According to r²SCAN, a Zn atom (bonded to 4 O; 2.69 Å from the defect) at an O vacancy holding one H (charge -1; as H on metal; the missing O was bonded to 2 In and 1 Ga; nearest metals Ga at 1.8 Å, In at 2.2 Å, Zn at 2.7 Å, Ga at 3.0 Å and In at 3.2 Å) in reduced-density amorphous InGaZnO₄ (ρ = 4.75 g cm⁻³) (remark: such values missed their lab check; a learned potential made the glass; it may ionize in a larger cell; metals trap two of the electrons, and in HSE06 such forms are almost never as stable as charge +1) has a quadrupole coupling C_Q of ⁶⁷Zn of -17.8 MHz and a field-gradient asymmetry η of 0.76.